First-principles data

We ran r2SCAN on r2SCAN+rVV10 geometries on Al substituting for Hf at the 180° domain wall on (010) in ferroelectric orthorhombic (Pca2_1) HfO$_{2}$ (with the tetragonal pattern kept and the polar layers in register, charge -1, defect at (0, 0, 0) of the non-polar parent's cell, one defect per 53 Å² of wall, wall moving with oxygen staying in its cation tetrahedron) (remark: not checked against measurements; the wall slides freely from some places; uncorrected for its images' field, which can attract the wall) and found that its overall activation energy for the domain wall to cross the defect, easier direction is 0.607 eV and its overall energy barrier for the domain wall to pass the defect, harder direction is 0.607 eV.